crystal, case, theory, remark, stress-free strain along c [%], strain ⊥ c expected on cell optimisation [%], (Δa/a)/N_dopant [Å³], calculated ΔEg from dopant-induced strain only [eV]
Zn2SnO4 (P4122) doped to 1.5×10²¹ cm⁻³ with Cl on the O sublattice (3.12% of sites), "periodic array of neutral dopants, site beside 3 Zn and 1 Sn, at the undoped r2SCAN lattice, site symmetry 1", r2SCAN, not checked against measurements, 0.758, 0.871, 5.40, -0.101